Computed values

Task: estimate the ωB97X-D3(BJ) result for the gas-phase ligand transfer V(N(CH3)2)4 + Si2H6 -> VH(N(CH3)2)3 + CH3N(CH3)SiH2SiH3.
Answer: newly formed V–H bond distance in product 1 1.66 angstrom, first-product Mayer bond order for the newly created V–H bond 0.94, q_V (Hirshfeld, product 1) 0.36 e, d(Si–N) of the new bond in the second product 1.72 angstrom, Mayer's bond order for the new silicon-nitrogen bond in the second-listed product 1.12 and Hirshfeld atomic charge of silicon at the reaction centre in the second product 0.26 e